{"compound": "Zr4FeNiAs2", "space_group": "Pm", "method": "r2SCAN", "per-atom electron population of the occupied Zr(4d) states": 3.1, "occupied Zr 4d band center relative to the Fermi level [eV]": -2.01, "per-atom electron population of the occupied Fe(3d) states": 6.8, "occupied Fe 3d band center relative to the Fermi level [eV]": -2.10, "per-atom electron population of the occupied Ni(3d) states": 8.8, "occupied Ni 3d band center relative to the Fermi level [eV]": -2.23}
{"compound": "SrCaAg₂", "space_group": "Amm2", "method": "r2SCAN", "per-atom electron population of the occupied Ag(4d) states": 9.9, "occupied Ag 4d band center relative to the Fermi level [eV]": -5.09}
{"compound": "Rb₂SnTeSe₂", "space_group": "P1̄", "method": "r²SCAN+rVV10", "per-atom electron population of the occupied Rb(4p) states": 6.0, "occupied Rb 4p band center relative to the valence band maximum [eV]": -10.55, "per-atom electron population of the occupied Sn(5s) states": 1.3, "occupied Sn 5s band center relative to the valence band maximum [eV]": -7.64, "per-atom electron population of the occupied Sn(5p) states": 2.1, "per-atom electron population of the occupied Te(5s) states": 1.8}
{"compound": "Y₆PdS₄", "space_group": "Cmcm", "method": "r2SCAN", "per-atom electron population of the occupied Y(4d) states": 2.1, "occupied Y 4d band center relative to the Fermi level [eV]": -3.06, "per-atom electron population of the occupied Pd(4d) states": 9.2, "occupied Pd 4d band center relative to the Fermi level [eV]": -3.33, "per-atom electron population of the occupied S(3p) states": 4.6, "occupied S 3p band center relative to the Fermi level [eV]": -5.41}